Computed values

Calculations on a Ga atom (bonded to 4 O; 4.00 Å from the defect) at an O vacancy (charge 0; the missing O was bonded to 1 In, 1 Ga and 2 Zn; nearest metals In at 1.9 Å, Zn at 2.0 Å, Zn at 2.2 Å, Ga at 2.3 Å and Zn at 3.6 Å) in low-density amorphous structure of InGaZnO4 at 5.53 grams per cubic centimetre with r²SCAN (remark: not checked against measurements; a learned potential made the glass; with the core hole its sign may differ) yield a Ga 1s BE shift (initial state only) vs. mean Ga BE of the defect-free film of 0.26 eV and a Ga 1s binding energy shift in the initial-state approximation, relative to the same atom without the defect of 0.13 eV.